near-interface N dangling bond with mixed back bonds (two Si, one Ga) for Si$_{3}$N$_{4}$ on polar-oriented Al$_{0.25}$Ga$_{0.75}$N, 1.4 Å into the amorphous Si3N4 from interface 1, the metal face, (0001), of Al0.25Ga0.75N against Si3N4, total charge 0, reaction: N-H + H′2 → N-H′ + HH′ | DFT-r2SCAN (remark: one path at one site in one model; more than one step, with one saddle converged; not checked against measurements) | transition-state energy relative to the isolated neutral passivated site and gas-phase H$_{2}$ 2.11 eV